Computed values

At the MS2 level, a hcp Ag(0001) slab in P6_3/mmc, #194 (11.8 Å slab) (remark: doubtful: it includes the strain energy of another functional's geometry) shows a surface energy per unit area of 1.0 J m⁻². Experiment gives Ag (Fm-3m) a mean surface energy of 1.14 J/m² (crystal-vapor).

At the DFT (LDA) level, the (10-10) surface of Pb3SeTe2 in P-3m1 (11.6 Å film) (remark: doubtful: it includes the strain energy of another functional's geometry) shows a surface energy per unit area of 0.5 J m⁻².

According to PBE+D3(BJ), a sheet of MgCaCl4 in P2/m (2 layers) has a cleaving energy of 0.2 J m⁻².

According to PBE+D3, an atomically thin sheet of Janus SnSSe in P3m1, #156 (2 monolayers) has a hole effective mass mh* harmonically averaged over directions of 0.412 m0.

According to DFT (r2SCAN), a SnGeSTe(010) slab in Cm, #8 (8.4 Å slab) has an electron affinity of 3.9 eV.

At the DFT (PBE) level, a thin film exposing the (10-11) face of Ga2La (~9 Å thick, outermost Ga replaced by Pd) shows an avg. NN distance rNN of 2.709 Å, a geometric thickness (center to center of the outermost atoms) of 6.092 Å and a minimum distance d_min from a substitution site to any atom in the rest of the slab of 2.497 Å.

According to HSE06@PBE, a neutral V_O center (site 5 of 6) in ordered Hf0.25Zr0.75O2 in Amm2, #38 (24-site supercell) has a calculated widest band gap in the vicinity of the Fermi level of 3.742 eV and a calculated occupied-unoccupied gap of 2.127 eV.

According to DFT (LDA), an AlFe3(110) slab in Fm-3m, #225 (8.1 Å slab) has a net spin moment of 1.6 Bohr magnetons per atom.

At the DFT (PBEsol) level, a Cd_Au center in A15 AuV3 in Pm-3n, #223 (substitution level 1/8) shows a unit-cell parameter a of 4.814 Å, an avg. dopant–NN distance (12 neighbors) of 2.718 Å and a lattice volume change on a per-atom basis of 0.530 %.

According to SevenNet-l3i5 (machine-learned potential), a neutral V_Ba center in Rh2BaAsP in I4mm, #107 (25-atom supercell, referenced to the pure elements) has a ΔEf of 1.7 eV.

According to DFT (PBE), a Ta2O5(010) slab in Pmmn, #59 (13.1 Å slab) has a calculated electronic band gap of 1.0 eV. In experiments on bulk Ta2O5 (phase not stated), the band gap is 4.0 eV.

At the DFT (PBEsol) level, the (010) surface of ZrPtSi2 in Pmc21 (13.8 Å film) shows an avg. NN distance rNN of 2.536 Å, a geometric slab thickness excluding atomic radii of 12.84 Å and a separation of the closest pair of atoms of 2.452 Å.